r2SCAN+rVV10 run on AlMe2Cl adsorbed on hydroxylated MgO(111), with 13.1 bridging OH per nm², coverage 1.09 per nm², intact finished: substrate deformation energy E_def,sub = 0.79 eV, energy cost of distorting the adsorbate from its free geometry to its adsorbed geometry = 0.85 eV, interaction term of the adsorption energy, with adsorbate and surface in their deformed geometries = -3.70 eV, nonlocal dispersion contribution to the adsorption energy = -0.34 eV
r2SCAN run on amorphous-phase InGaZnO4, 12 non-hydroxyl O atoms (those within 4 Å of the defect) at interstitial H (charge -1; as a hydroxyl; nearest metals Zn at 2.2 Å, Zn at 2.3 Å, Ga at 2.4 Å, In at 2.7 Å and In at 3.0 Å) (remark: not checked against measurements; a learned potential made the glass; it may ionize in a larger cell; metals trap two of the electrons, and in HSE06 such forms are almost never as stable as charge +1; includes a lasting rearrangement of the glass; without the cell's charged background, about 0.2 eV higher per unit of positive charge) finished: mean initial-state O 1s core-level shift (CLS) in binding energy vs. the same atoms without the defect = -0.02 eV
ωB97M-V//ωB97X-D3(BJ) run on gas-phase dissociation Co(CO)2(NO)(CNMe)⁺ → Co(CO)2(CNMe)⁺ + NO, CNMe: methyl isocyanide (remark: not checked against measurements; far from the other functionals; spin-contaminated) finished: E_diss at 0 K = 0.76 eV
r2SCAN+rVV10 with HSE06 band edges run on 2H-tungsten diselenide, zirconium dopant on a tungsten site (Zr(W)) (remark: such peaks were too low in GaN) finished: luminescence peak if a centre of charge -2 captures a hole radiatively = 0.75 eV
PBE0-D3(BJ)//ωB97X-D3(BJ) run on gaseous GaH(OMe), name: hydrido(methoxo)gallium (remark: not checked against measurements) finished: vertical ionization energy = 8.13 eV, adiabatic ionization energy (AIE) = 7.12 eV, vertical electron affinity = 0.97 eV, adiabatic electron affinity = 1.45 eV, anion vertical detachment energy = 1.81 eV
LDA run on polar orthorhombic (Pca21) Hf0.5Zr0.5O2 with Y on 12.5% of the cation sites and compensating vacancies on 3.12% of the O sites, (001) film at 0% biaxial strain, one quasi-random Hf14Zr14Y4O62 cell, single domain, axis 1 the long one and 3 along the polarization as counted from fluorite (remark: not checked against measurements) finished: effective d33 of a film clamped by its substrate, along the film normal = -2.11 pm/V
optB88-vdW//rev-vdW-DF2 run on reaction C2H4* → 2 CH2* on Si-terminated ZrSi2(021) (axes c < a < b) (remark: not checked against measurements) finished: ΔrE for separately adsorbed species = -0.16 eV
r2SCAN+rVV10 run on Ta(NMe2)5 adsorbed on bare bixbyite In2O3(111), coverage 0.56 per nm², intact (remark: not checked against measurements; partly dissociated, with a bond stretched by over 18%) finished: ΔE_ads (negative means binding) = -2.18 eV
rev-vdW-DF2//r2SCAN+rVV10 run on H-terminated Ge(001)-(2×1), reaction H* + H* → H2(g) (recombinative desorption) at the two atoms of one dimer (Ge-H and Si-H), 2.56 nm² cell (remark: r2SCAN+rVV10 missed its lab check on barriers; a higher saddle may lie on the way; other bonds change too; the surface rearranged as it relaxed) finished: activation energy barrier (Ea) = 1.96 eV, reverse reaction barrier relative to the adsorbed product state = 0.66 eV
r2SCAN run on 4H-SiC (P63mc), Mg on Si's site next to interstitial H, 4H polytype, charge -1, Cs symmetry, local vibrational mode: the highest of 3, mainly a stretch of C-H (remark: rough, as the stretch pulls hard on its neighbours) finished: H→D isotope shift of the defect's harmonic vibrational frequency = -843.1 cm^-1, harmonic isotopic frequency ratio ω_H/ωD (D substituted for the H atom of the defect) = 1.369, Δν_harm (¹²C→¹³C, one C at 1.09 Å from defect H) = -7.7 cm^-1
PBEsol run on α-Al2O3 (R-3c), interstitial Li, charge +1 finished: radial distance R of the 6 nearest O atoms from Li = 1.94 Å, spring constant along the Li–O axis for each of the 6 nearest O atoms = 1.2 eV/Å², radial distance R of the 2 nearest Al atoms from Li = 2.15 Å, spring constant along the Li–Al axis for each of the 2 nearest Al atoms = 6.6 eV/Å²
r2SCAN+rVV10//rev-vdW-DF2 run on conversion of the ring species cyclo[CH(CH2CH3)CH2CH2CH2CH2]* to cyclo[C(CH2CH3)CH2CH2CH2CH2]* with release of H* onto Ir(111) (remark: not checked against measurements) finished: ΔrE for separately adsorbed species = 0.01 eV